Simulation summary

InKO2 [R-3m]
functional: r2SCAN+rVV10
density: 5.40 g/cm³
energy above competing phases: -136 meV/atom
cohesive energy: 4.20 eV/atom

GaMo2N [P63/mmc]
functional: r²SCAN
density: 9.04 g/cm³
energy above competing phases: 192 meV/atom
cohesive energy: 4.93 eV/atom
states at Fermi level: 0.82 per eV per atom

RuY4As3 [Pm-3m]
functional: r²SCAN
density: 5.79 g/cm³
energy above competing phases: 299 meV/atom
cohesive energy: 5.07 eV/atom
states at Fermi level: 0.81 per eV per atom

Sc6CN2 [P-31m]
functional: PBEsol
density: 3.51 g/cm³
energy above competing phases: 43 meV/atom
states at Fermi level: 1.08 per eV per atom

ZnIn2SnP4 [I-42m]
functional: r²SCAN
density: 4.62 g/cm³
energy above competing phases: 7 meV/atom
cohesive energy: 3.20 eV/atom

Ta2WZn [Fm-3m]
functional: r²SCAN
density: 15.35 g/cm³
energy above competing phases: 182 meV/atom
cohesive energy: 6.28 eV/atom
states at Fermi level: 0.19 per eV per atom

3C-SiC [F-43m]
functional: r²SCAN
density: 3.22 g/cm³
energy above competing phases: -299 meV/atom
cohesive energy: 6.44 eV/atom
measured: density 3.2 g/cm³ (cubic, 298 K), cohesive energy 6.15 eV per atom (zincblende)

YHf2Ga9 [P4/mmm]
functional: r²SCAN
density: 8.48 g/cm³
energy above competing phases: 43 meV/atom
cohesive energy: 3.96 eV/atom
states at Fermi level: 0.30 per eV per atom

Ga3Ti4Lu2N3 [Cmcm]
functional: PBEsol
density: 7.94 g/cm³
energy above competing phases: -10 meV/atom
states at Fermi level: 0.44 per eV per atom

CdBaPF [P4/nmm]
functional: r2SCAN+rVV10
density: 5.64 g/cm³
energy above competing phases: -18 meV/atom
cohesive energy: 4.07 eV/atom

FeTi2 [I4/mcm]
functional: r²SCAN
density: 5.43 g/cm³
cohesive energy: 4.68 eV/atom
states at Fermi level: 1.09 per eV per atom

In2Sc6N [Fm-3m]
functional: r²SCAN
density: 4.67 g/cm³
energy above competing phases: 44 meV/atom
cohesive energy: 4.58 eV/atom
states at Fermi level: 0.82 per eV per atom

CoV5Si2 [P-4m2]
functional: r²SCAN
density: 6.26 g/cm³
energy above competing phases: 5 meV/atom
cohesive energy: 5.17 eV/atom
states at Fermi level: 0.74 per eV per atom

Ga8As7N [F-43m]
functional: r²SCAN
density: 5.39 g/cm³
energy above competing phases: 135 meV/atom
cohesive energy: 3.32 eV/atom
states at Fermi level: 0.06 per eV per atom

ReZrSi [P4/nmm]
functional: r²SCAN
density: 10.01 g/cm³
energy above competing phases: 246 meV/atom
cohesive energy: 6.55 eV/atom
states at Fermi level: 0.81 per eV per atom

BeTi3Zr3Ge2 [P-62m]
functional: PBEsol
density: 6.14 g/cm³
energy above competing phases: 12 meV/atom
states at Fermi level: 1.37 per eV per atom

Re3Bi2O12 [Aea2]
functional: r²SCAN
density: 8.70 g/cm³
energy above competing phases: 0 meV/atom
cohesive energy: 5.26 eV/atom
states at Fermi level: 0.12 per eV per atom